Simulation summary

According to r²SCAN+rVV10//rev-vdW-DF2, SiH₂I/Cl-covered δ-Ni₂Si(100) (b < a < c, Ni-terminated, 5.7 Cl/nm²) (in-plane cell area 1.05 nm²) (remark: the same calculation in rev-vdW-DF2 missed its lab check on clean surfaces) has a formation energy E_f with respect to gaseous SiH₄, HI and H₂ of -2.72 eV.
According to HSE06 ΔSCF on r²SCAN+rVV10 geometries, a C atom (bonded to O and 2 C; one of 2 alike) of intact adsorbed acetylacetone (enol) on InP(110) (clean surface) (adsorbed at an areal density of 0.68/nm²) (remark: not checked against measurements; less sure, as electrons probably drifted into a level that the hole pulls down) has a ΔE_B(C 1s) relative to C bonded to O and 2 C in the free Hacac molecule, C–O 1.25 Å, C–C 1.43–1.50 Å of -0.82 eV.
At the harmonic transition-state theory on optB88-vdW//rev-vdW-DF2 level, the reaction Sc(CH3NC(CH3)NCH2)Cp2* → ScCp2* + CH3NC(CH3)NCH2* on Sc/Si-terminated ScSi(010) (axes c < a < b) (remark: the same calculation in rev-vdW-DF2 missed its lab check on barriers; only an estimate, as no saddle converged) shows a log10(k_rev/s⁻¹) at 300 °C, per site at unit coverages of 5.6.
According to PBEsol ΔSCF on r²SCAN geometries, Mg on C's site next to Sn on C's site in C (Fd-3m) (charge -2, atom: Mg with 9 C at 1.81 to 2.24 Å and 1 Sn at 2.29 Å, part of the defect) (remark: such values missed their lab check, which had only other elements; one k-point can split like atoms by about 0.3 eV; the frozen core may make Mg's shifts 10 to 20% too large) has a Mg 2p XPS chemical shift vs. Mg on the C site (q = -2) of 2.08 eV.